DFT results

WNbP2Cl2 in P-6m2 | LDA | calculated band gap Eg 0.00 eV
Ca6As2Cl3Br3 in P4mm | PBEsol | calculated band gap Eg 1.58 eV
BiRuSc2O6 in R3, in the unit cell of BiRuFe2O6 | LAK | calculated band gap Eg 0.00 eV
Ti4CrFe2Ni in R3m | r²SCAN | calculated band gap Eg 0.00 eV
cubic perovskite yttrium orthoaluminate in Pm-3m | PBE | calculated band gap Eg 2.89 eV
MgCu2GeTe4 in I-4 | PBE | calculated band gap Eg 0.00 eV
ScB2N3 in Cm, in the unit cell of AlB2N3 | PBE+D3(BJ) | calculated band gap Eg 0.45 eV
TiW3 in C2/m, ε_[010] = +2%, uniaxial | r²SCAN | calculated band gap Eg 0.00 eV
zinc sulfate in F-43m, at 3 gigapascals | HSE06@PBE | calculated band gap Eg 6.77 eV
ordered Ga0.5Al0.5As in R3m | HSEsol | calculated band gap Eg 1.81 eV
InGaSSe, sheet | LDA | calculated band gap Eg 1.34 eV
fluorite magnesium fluoride in Fm-3m | r²SCAN | calculated band gap Eg 7.35 eV; vs measured: MgF2 (P42/mnm): band gap 12.2 eV